DFT results

## rhombohedral La2 Ni1 O6 Ti1 [R3̄]
CHGNet 0.3.0 (machine-learned potential) results
remark: not the ground state; without LO-TO splitting
top optical phonon: 598 cm-1